Compound  System  Method  Remark  Result
InAlP2 (P-4m2) doped with carbon to 6.8×10²⁰ cm⁻³ (6.25% of the aluminum sites)  ordered alloy, charge-neutral dopants repeated periodically, cell at the pristine-host r2SCAN lattice, dopant site symmetry m (Cs), spin-orbit omitted  TASK on r2SCAN geometries  not checked against measurements; another form is close in energy, and other methods may prefer it  energy shift on doping of the lowest component of the split valence band maximum in the majority-spin channel 0.018 eV; spectral weight of the lowest level of the split valence band edge (majority spin) 47 %; energy of the second-lowest majority-spin VBM-derived level relative to the undoped VBM 0.117 eV; spectral weight of the second-lowest VBM-derived level (majority spin) 31 %; majority-spin doping shift of the third-lowest VBM split level 0.622 eV; share of spectral weight in the third-lowest sublevel of the split VBM, majority spin 8 %
InGaZnO4 (R3m) with I on 2.78% of the O sites (1.4×10²¹ cm⁻³)  crystal with Ga and Zn in separate layers, periodic array of neutral dopants, site beside 1 Ga and 3 Zn, at the undoped r2SCAN lattice, no spin-orbit coupling  HSE06 on r2SCAN geometries  not checked against measurements; the valence band edge is ill-defined  shift of the lowest VBM sublevel (doped − undoped) -0.239 eV; spectral weight of the lowest sublevel of the split valence band edge 41 %; dopant-induced energy shift of the second-lowest-lying state split from the valence-band edge 0.270 eV; spectral weight w of the second-lowest-lying state split from the VB edge 27 %
ZnTe:Sb (F-43m, N_Sb = 5.6×10²⁰ cm⁻³, 3.12% of Te sites)  ordered doping with neutral centers, lattice parameters constrained to undoped r2SCAN+rVV10 values, excluding spin-orbit coupling  LAK on r2SCAN geometries  not checked against measurements  shift of the lowest VBM sublevel (doped − undoped) -0.465 eV; spectral weight of the lowest sublevel of the split valence band edge 13 %; dopant-induced energy shift of the second-lowest-lying state split from the valence-band edge 0.159 eV; spectral weight w of the second-lowest-lying state split from the VB edge 86 %
4H-SiC (P63mc) with Se on 6.25% of the Si sites (3.0×10²¹ cm⁻³)  periodic array of neutral dopants, site beside 4 C (quasi-cubic), at the undoped r2SCAN lattice, site symmetry m, no spin-orbit coupling  LAK on r2SCAN geometries  not checked against measurements; another form is close in energy, and other methods may prefer it  shift of the lowest VBM sublevel (doped − undoped) -0.085 eV; spectral weight of the lowest sublevel of the split valence band edge 44 %; dopant-induced energy shift of the second-lowest-lying state split from the valence-band edge 0.040 eV; spectral weight w of the second-lowest-lying state split from the VB edge 38 %
ZnO (P63mc) with Br on 1.39% of the O sites (5.9×10²⁰ cm⁻³)  periodic array of neutral dopants, at the undoped r2SCAN lattice, no spin-orbit coupling  TASK on r2SCAN geometries  not checked against measurements  shift of the lowest VBM sublevel (doped − undoped) -0.246 eV; spectral weight of the lowest sublevel of the split valence band edge 8 %; dopant-induced energy shift of the second-lowest-lying state split from the valence-band edge 0.022 eV; spectral weight w of the second-lowest-lying state split from the VB edge 87 %
4H-SiC (P63mc) with Tl on 6.25% of the C sites (3.0×10²¹ cm⁻³)  periodic array of neutral dopants, site beside 4 Si (hexagonal), at the undoped r2SCAN lattice, site symmetry 3m, no spin-orbit coupling  TASK on r2SCAN geometries  not checked against measurements; the structure may be peculiar to so small a cell; another form is close in energy, and other methods may prefer it  shift of the lowest VBM sublevel (doped − undoped) -0.314 eV; spectral weight of the lowest sublevel of the split valence band edge 71 %; dopant-induced energy shift of the second-lowest-lying state split from the valence-band edge 4.083 eV; spectral weight w of the second-lowest-lying state split from the VB edge 11 %
BAs:Zn (F-43m, N_Zn = 5.7×10²⁰ cm⁻³, 1.56% of B sites)  neutral dopants in a periodic supercell, undoped r2SCAN lattice parameters, without SOC  HSE06 on r2SCAN geometries  not checked against measurements  shift of the lowest VBM sublevel (doped − undoped) -0.596 eV; spectral weight of the lowest sublevel of the split valence band edge 16 %; dopant-induced energy shift of the second-lowest-lying state split from the valence-band edge 0.197 eV; spectral weight w of the second-lowest-lying state split from the VB edge 83 %
thallium-doped 4H-SiC (P6_3mc) containing 1.3×10²¹ cm⁻³ of substitutional Tl_C (2.78% of that sublattice)  neutral dopants periodically arranged on hexagonal sites (4 Si neighbors, symmetry 3m), undoped lattice constants from r2SCAN, SOC omitted  HSE06 on r2SCAN geometries  not checked against measurements; another form is close in energy, and other methods may prefer it  energy shift on doping of the lowest component of the split valence band maximum in the majority-spin channel -0.192 eV; spectral weight of the lowest level of the split valence band edge (majority spin) 81 %; energy of the second-lowest majority-spin VBM-derived level relative to the undoped VBM 2.042 eV; spectral weight of the second-lowest VBM-derived level (majority spin) 10 %
MgZnO2 (Pmc21) with H on 1.56% of the O sites (6.6×10²⁰ cm⁻³)  ordered alloy, periodic array of neutral dopants, site beside 2 Mg and 2 Zn, at the undoped r2SCAN lattice, site symmetry m, no spin-orbit coupling  r²SCAN  not checked against measurements; another form is close in energy, and other methods may prefer it  shift of the lowest VBM sublevel (doped − undoped) -0.060 eV; spectral weight of the lowest sublevel of the split valence band edge 27 %; dopant-induced energy shift of the second-lowest-lying state split from the valence-band edge 0.011 eV; spectral weight w of the second-lowest-lying state split from the VB edge 63 %
SiGe:Be (F-43m, N_Be = 3.7×10²⁰ cm⁻³, 1.56% of Ge sites)  ordered-alloy model without spin-orbit coupling, periodic arrangement of neutral dopant atoms, undoped bulk r2SCAN cell dimensions  LAK on r2SCAN geometries  not checked against measurements  shift of the lowest VBM sublevel (doped − undoped) -0.512 eV; spectral weight of the lowest sublevel of the split valence band edge 7 %; dopant-induced energy shift of the second-lowest-lying state split from the valence-band edge 0.121 eV; spectral weight w of the second-lowest-lying state split from the VB edge 92 %
F-43m 3C-SiC with 1.56% Zn occupancy of the C site (7.6×10²⁰ cm⁻³)  neutral dopants in a periodic supercell, undoped r2SCAN lattice parameters, without SOC  LAK on r2SCAN geometries  not checked against measurements  energy shift on doping of the lowest component of the split valence band maximum in the majority-spin channel -0.109 eV; spectral weight of the lowest level of the split valence band edge (majority spin) 87 %; energy of the second-lowest majority-spin VBM-derived level relative to the undoped VBM 1.464 eV; spectral weight of the second-lowest VBM-derived level (majority spin) 10 %
Pmc21 MgZnO2 doped with 2.6×10^21 cm^-3 Ge on Mg sites (12.5% substitution)  ordered-alloy model without spin-orbit coupling, periodic arrangement of neutral dopant atoms, undoped bulk r2SCAN cell dimensions  HSE06 on r2SCAN geometries  not checked against measurements; the host is distorted throughout the cell; the valence band edge is ill-defined  shift of the lowest VBM sublevel (doped − undoped) -0.267 eV; spectral weight of the lowest sublevel of the split valence band edge 48 %; dopant-induced energy shift of the second-lowest-lying state split from the valence-band edge 0.191 eV; spectral weight w of the second-lowest-lying state split from the VB edge 32 %
4H-SiC (P63mc) with Be on 1.56% of the Si sites (7.6×10²⁰ cm⁻³)  periodic array of neutral dopants, site beside 4 C (hexagonal), at the undoped r2SCAN lattice, site symmetry 3m, no spin-orbit coupling  TASK on r2SCAN geometries  not checked against measurements; another form is close in energy, and other methods may prefer it; its carriers are neither clearly free nor bound; the valence band edge is ill-defined  shift of the lowest minority-spin VBM-derived level upon doping -0.175 eV; spectral weight of the lowest-energy component of the split valence band maximum in the minority-spin channel 48 %; doping-induced shift of the second-lowest level of the split valence band edge (minority spin) 0.338 eV; VBM spectral weight in the second lowest of its split levels (minority spin) 51 %
SiGe (F-43m) with Mg on 6.25% of the Si sites (1.5×10²¹ cm⁻³)  ordered alloy, periodic array of neutral dopants, at the undoped r2SCAN lattice, no spin-orbit coupling  HSE06 on r2SCAN geometries  not checked against measurements; its carriers are neither clearly free nor bound; the valence band edge is ill-defined  shift of the lowest minority-spin VBM-derived level upon doping -0.645 eV; spectral weight of the lowest-energy component of the split valence band maximum in the minority-spin channel 33 %; doping-induced shift of the second-lowest level of the split valence band edge (minority spin) 0.710 eV; VBM spectral weight in the second lowest of its split levels (minority spin) 63 %
AlN:Sb (P63mc, [Sb] = 1.3×10²¹ cm⁻³, 2.78% of N sites)  neutral dopants in a periodic supercell, undoped r2SCAN lattice parameters, without SOC  r²SCAN  not checked against measurements  shift of the lowest VBM sublevel (doped − undoped) -0.167 eV; spectral weight of the lowest sublevel of the split valence band edge 84 %; dopant-induced energy shift of the second-lowest-lying state split from the valence-band edge 1.408 eV; spectral weight w of the second-lowest-lying state split from the VB edge 10 %
CdSe:Cl (wurtzite, P6₃mc) with Cl replacing 1.39% of the Se atoms (2.4×10²⁰ cm⁻³)  ordered doping with neutral centers, lattice parameters constrained to undoped r2SCAN+rVV10 values, excluding spin-orbit coupling  r²SCAN  not checked against measurements  shift of the lowest VBM sublevel (doped − undoped) -0.259 eV; spectral weight of the lowest sublevel of the split valence band edge 8 %; dopant-induced energy shift of the second-lowest-lying state split from the valence-band edge -0.005 eV; spectral weight w of the second-lowest-lying state split from the VB edge 90 %